DFT results

formula; space group; theory; intrinsic resistivity at 300 K [μΩ cm]
TiV3Zn2C2; P3m1; r2SCAN; 85.1
L12 LaPd3; Pm-3m; PBEsol; 7.5
La3Bi2Te; Immm; r2SCAN; 26.8
PdSbSe; P213; PBEsol; 37.9
Sc6Ni2Al; Immm; r2SCAN; 237.6
inverse perovskite Sc3InN; -; PBEsol; 19.5
η-Hf3N2; R-3m; r2SCAN; 29.3
Ti2Ge; I4/mcm; r2SCAN; 27.7
CaAg2Al3; P6/mmm; r2SCAN; 10.7
Zr2SnC MAX phase; P63/mmc; r2SCAN; 17.1
Hf3CAs; Cmcm; r2SCAN; 32.5
HfTiC2; R-3m; r2SCAN; 13.8